Compound  Symmetry  Theory  Result
As2 Be1  P21/c, No. 14  r²SCAN shifted to the HSE06 gap  refractive index at long wavelengths 3.16; electronic permittivity 9.99; refractive index at 589 nm 3.50; birefringence at long wavelengths 0.135; birefringence at 589 nm 0.301; onset of direct absorption at 1 per μm 1.61 eV
C7H7ClN2  Cc  r²SCAN+rVV10 shifted to the HSE06 gap  refractive index at long wavelengths 1.81; electronic permittivity 3.26; refractive index at 589 nm 1.85; birefringence at long wavelengths 0.379; birefringence at 589 nm 0.425; Abbe number 23
I1 O2  P21/c, No. 14  r²SCAN+rVV10 shifted to the HSE06 gap  refractive index at long wavelengths 2.30; electronic permittivity 5.27; refractive index at 589 nm 2.42; birefringence at long wavelengths 0.314; birefringence at 589 nm 0.373; onset of direct absorption at 1 per μm 3.00 eV
As1 F6 Rb3  R3, No. 146  r²SCAN shifted to the HSE06 gap  refractive index at long wavelengths 1.51; electronic permittivity 2.28; refractive index at 589 nm 1.53; birefringence at long wavelengths 0.030; birefringence at 589 nm 0.033; Abbe number 50